Relaxed structures from a DFT study of the reaction Mo((CH3)3CN)2Cl2* → Mo(CH3C(CH2)(CH3)N)((CH3)3CN)Cl2* + H* on Mo(110) precovered with 9.1 CO per nm²

They can include metastable forms and reference structures, such as a clean host or a free molecule. Learned potentials proposed many of the starting structures, and made any amorphous part.

A slab (C16Mo100O16), relaxed in rev-vdW-DF2 with the first 50 atoms held:
132
Lattice="13.6343 0 0 -4.5448 12.8545 0 0 0 27.5" pbc="T T F"
Mo 0 0 6
Mo 2.727 0 6
Mo 5.454 0 6
Mo 8.181 0 6
Mo 10.907 0 6
Mo -0.909 2.571 6
Mo 1.818 2.571 6
Mo 4.545 2.571 6
Mo 7.272 2.571 6
Mo 9.998 2.571 6
Mo -1.818 5.142 6
Mo 0.909 5.142 6
Mo 3.636 5.142 6
Mo 6.363 5.142 6
Mo 9.089 5.142 6
Mo -2.727 7.713 6
Mo 0 7.713 6
Mo 2.727 7.713 6
Mo 5.454 7.713 6
Mo 8.181 7.713 6
Mo -3.636 10.284 6
Mo -0.909 10.284 6
Mo 1.818 10.284 6
Mo 4.545 10.284 6
Mo 7.272 10.284 6
Mo 0.909 1.286 8.226
Mo 3.636 1.286 8.226
Mo 6.363 1.286 8.226
Mo 9.089 1.286 8.226
Mo 11.816 1.286 8.226
Mo 0 3.856 8.226
Mo 2.727 3.856 8.226
Mo 5.454 3.856 8.226
Mo 8.181 3.856 8.226
Mo 10.907 3.856 8.226
Mo -0.909 6.427 8.226
Mo 1.818 6.427 8.226
Mo 4.545 6.427 8.226
Mo 7.272 6.427 8.226
Mo 9.999 6.427 8.226
Mo -1.818 8.998 8.226
Mo 0.909 8.998 8.226
Mo 3.636 8.998 8.226
Mo 6.363 8.998 8.226
Mo 9.089 8.998 8.226
Mo -2.727 11.569 8.226
Mo 0 11.569 8.226
Mo 2.727 11.569 8.226
Mo 5.454 11.569 8.226
Mo 8.181 11.569 8.226
Mo 5.457 -0.001 10.45
Mo 10.905 0.012 10.423
Mo 1.794 2.584 10.447
Mo 12.717 2.574 10.445
Mo 0.889 5.132 10.407
Mo 3.614 5.149 10.443
Mo 11.807 5.144 10.442
Mo 2.745 7.701 10.444
Mo 5.447 7.713 10.447
Mo 4.559 10.274 10.417
Mo 7.271 10.289 10.442
Mo 3.622 12.817 10.419
Mo 2.715 0.025 10.462
Mo 13.627 0.003 10.452
Mo 4.534 2.579 10.473
Mo 7.274 2.554 10.468
Mo 10.008 2.566 10.45
Mo 6.342 5.141 10.462
Mo 9.075 5.126 10.467
Mo 0.004 7.728 10.457
Mo 8.173 7.715 10.454
Mo 10.894 7.717 10.452
Mo -0.912 10.308 10.453
Mo 1.835 10.267 10.462
Mo 9.987 10.288 10.456
Mo 3.674 1.289 12.581
Mo 6.378 1.275 12.591
Mo 5.463 3.834 12.591
Mo 8.151 3.838 12.608
Mo 0.927 9.024 12.58
Mo 0.052 11.571 12.583
Mo 2.734 11.596 12.59
Mo 5.396 11.583 12.637
Mo 0.898 1.291 12.68
Mo 9.084 1.321 12.672
Mo 11.797 1.26 12.676
Mo 10.9 3.846 12.655
Mo 0.007 3.869 12.688
Mo 2.717 3.86 12.667
Mo -0.88 6.411 12.69
Mo 4.538 6.409 12.694
Mo 7.256 6.411 12.685
Mo 10.007 6.425 12.69
Mo 1.863 6.491 12.667
Mo -1.793 9.006 12.687
Mo 3.653 9.032 12.662
Mo 6.316 9.003 12.665
Mo 9.078 9.02 12.693
Mo -2.698 11.594 12.686
Mo 8.145 11.582 12.69
C 9.92 2.408 14.128
C 2.691 7.636 14.088
C 3.728 3.2 14.302
C -0.755 8.48 14.345
C -1.623 11.083 14.327
C 1.779 0.705 14.412
C 8.004 5.601 14.39
C 0.115 5.846 14.386
C 10.904 5.89 14.443
C 0.591 3.193 14.518
C 9.862 8.45 14.48
C 8.846 11.026 14.515
C 12.316 0.795 14.591
C 5.093 5.932 14.589
C 6.831 8.511 14.579
C 5.506 11.337 14.672
O 3.108 8.539 14.829
O 10.458 3.173 14.914
O 4.147 2.903 15.361
O -0.306 8.453 15.427
O -1.141 11.069 15.398
O 2.102 0.632 15.532
O 8.192 5.219 15.481
O 0.41 5.794 15.515
O 11.131 5.744 15.575
O 10.07 8.34 15.622
O 12.445 0.722 15.739
O 0.744 3.058 15.662
O 5.244 5.729 15.72
O 6.976 8.362 15.719
O 9.041 10.938 15.659
O 5.535 11.247 15.821
